DFT results

Formula & System & Theory & Remark & Log10 of the reaction probability per collision from the gas (300 °C, if the layer doesn't block it) \\
\hline
the reaction (CH3)2NNH2* → N(CH3)2* + NH2* on Rh(111) precovered with 1.9 (EtCp) per nm² & 1.57 nm² cell & harmonic transition-state theory on RPBE//rev-vdW-DF2 & any barrier to entering the layer is left out; may be too fast, as any rise to the separated fragments isn't counted & -7.4 \\
CH₃CH₂OH* → CH₃CHOH* + H* step on the (0001) facet of Ru precovered with 0.6 p-cymene per nm² & 1.59 nm² cell, cymene: p-cymene & harmonic transition-state theory on r2SCAN+rVV10//rev-vdW-DF2 & the same calculation in rev-vdW-DF2 missed its lab check on clean surfaces' barriers; any barrier to entering the layer is left out & -1.0 \\